Simulation summary

Within CHGNet 0.3.0 (machine-learned potential), Ba2SrRu3O9 (R-3m) (at 6 GPa) is found to have a volume of 13 A^3/atom.

Within DFT (r2SCAN), TiSiGe (No. 43) is found to have an a-axis length of 4.912 angstrom, a b-axis lattice constant of 8.642 angstrom, a lattice parameter c of 8.423 angstrom, a mass per unit volume of 5.521 g/cm^3, a mean nearest-neighbor separation of 2.578 angstrom and a minimum first-shell coordination distance d_min of Si of 2.576 angstrom.

Within DFT-PBEsol, La3CeCu2O8 (No. 38) (at p = 4 GPa) is found to have an a-axis length of 5.568 angstrom, a b-axis lattice constant of 5.572 angstrom, a lattice parameter c of 11.97 angstrom, a mass per unit volume of 7.262 g/cm^3, a mean nearest-neighbor separation of 2.154 angstrom and a minimum first-shell coordination distance d_min of Ce of 2.246 angstrom.

Within DFT-PBEsol, Hf3IrAu2Al3 (No. 189) (at p = 12 GPa) is found to have a near-Fermi-level density of states (DOS, window half-width ≈ 0.2 eV) of 0.451 states/eV per atom.

Al5P2AsSb2 (No. 160) (ordering with R3m symmetry, 29% of pairs unlike) was studied in hybrid DFT (HSE06), where its volume equals 24 A^3/atom.

PbRuO3 (Pnma) (at 6 GPa) was studied in hybrid DFT (HSE06), where its net spin moment equals 0.4 μB/atom.

Within DFT-PBEsol, MnCo2Cu4Pt (No. 42) is found to have a near-Fermi-level density of states (DOS, window half-width ≈ 0.2 eV) of 0.766 states/eV per atom, an electron spin polarization in an energy window around EF of -54.76 % and a maximum local spin moment of 3.436 Bohr magnetons.

Within DFT-PBEsol, BaFe4O7 (No. 176) (remark: not the ground state) is found to have a net spin moment of 1.0 μB/atom.

BaScRhO6 (P-31c) (-1% biaxial strain in the (0001) plane) was studied in DFT (r2SCAN), where its a-axis length equals 5.290 angstrom, its lattice parameter c equals 11.43 angstrom, its mass per unit volume equals 4.569 g/cm^3, its mean nearest-neighbor separation equals 2.006 angstrom, its minimum first-shell coordination distance d_min of Rh equals 1.900 angstrom and its distance from rhodium to the furthest atom in its first coordination sphere equals 1.900 angstrom.

MnPtS4 (No. 12) was studied in rev-vdW-DF2, where its Hill-averaged shear modulus GH equals 30.55 GPa, its Young's modulus (Voigt–Reuss–Hill average) equals 74.74 GPa, its maximum local spin moment equals 2.771 Bohr magnetons and its Poisson's ratio νH in the Hill approximation equals 0.223.

LiNa2F6 (No. 150) was studied in DFT-PBEsol, where its formation enthalpy equals -1.6 eV atom⁻¹.

Within PBEsol+SOC, Cu3Ag (I4/mmm) (on the lattice of Cu3In) is found to have a calculated band gap Eg of 0.0 eV.

defect chalcopyrite cadmium aluminum selenide (No. 82) ((001) plane strained biaxially by -0.8%) was studied in DFT (r2SCAN), where its E_strain equals 0.524 meV per atom and its mean in-plane stress σ∥ (positive = tensile) equals -0.361 GPa.

Ta3MoN2 (P3m1) was studied in DFT (r2SCAN), where its near-Fermi-level density of states (DOS, window half-width ≈ 0.2 eV) equals 0.500 states/eV per atom.

Within DFT-PBEsol, CoCu (No. 156) is found to have a near-Fermi-level density of states (DOS, window half-width ≈ 0.2 eV) of 0.632 states/eV per atom, an average electron speed at the Fermi level of 4.131 10⁵ m/s, an electron spin polarization in an energy window around EF of -47.61 %, a maximum local spin moment of 1.561 Bohr magnetons, a magnetocrystalline anisotropy energy (MAE, easy axis positive) of 0.073 meV per atom and a MAE density (easy axis if positive) of 1.081 MJ/m³.

Within hybrid DFT (HSE06), SrCaNI (P63mc) is found to have a calculated min. direct gap of 3.204 eV, a Hill-averaged shear modulus GH of 29.73 GPa, a Young's modulus (Voigt–Reuss–Hill average) of 74.29 GPa, a total energy with respect to the R-3m structure of -1.53 meV per atom, a Poisson's ratio νH in the Hill approximation of 0.249 and a vL (polycrystal) of 4.454 km s⁻¹.